With r2SCAN, we obtain for Y3Pt3In2Sn [Amm2, #38] a real part of the dielectric function at 633 nm of 5.4 and an imaginary permittivity ε″ at 633 nm of 20.
With r2SCAN, we obtain for CaLaNi8B2 [P6/mmm, #191] a real part of the dielectric function at 633 nm of -2.4 and an imaginary permittivity ε″ at 633 nm of 25.